DFT results

r2SCAN run on Nb2B2As in Pmmn, No. 59 finished: atomic volume = 13.4 Å³ per atom
HSE06 run on TiSn2O6 in Cmm2, No. 35 finished: atomic volume = 11.5 Å³ per atom